Task: estimate the PBE0-D3(BJ)//ωB97X-D3(BJ) result for the gas-phase dissociative electron attachment e⁻ + Mn(iPr-amd) → Mn + iPr-amd⁻ (iPr-amd: N,N'-diisopropylacetamidinato) (remark: not checked against measurements).
Answer: 0 K thermochemical threshold energy 1.14 eV